Calculated properties

DFT (r2SCAN) run on Pb4SSe2Te (R3m), (11-20) surface, 6.5 Å film finished: VBM depth below vacuum = 4.73 eV